## CrSnTe3 (P2_1/m)
r2SCAN+rVV10 results
average Bader charge of Cr: 0.99 e
average Bader charge of Sn: 0.72 e
average Bader charge of Te: -0.57 e